Computed values

PtSnS (P213, cubic), (001) face, 6.1 Å film / HSE06 hybrid DFT / theoretical smallest valence-to-conduction band gap at the same k-point 1.481 eV
CsRb4Ca2As3 (I4/mmm, tetragonal) / HSE06 hybrid DFT / theoretical smallest valence-to-conduction band gap at the same k-point 0.372 eV
Bi2O2Te (I4/mmm, tetragonal), (101) face, 11.4 Å film / r2SCAN meta-GGA / theoretical smallest valence-to-conduction band gap at the same k-point 1.088 eV
Ge2BiSbTe5 (Cm, monoclinic), (010) face, 9.3 Å film / HSE06 hybrid DFT (remark: doubtful: the k-mesh, or the interpolation on it, may be too coarse) / theoretical smallest valence-to-conduction band gap at the same k-point 0.452 eV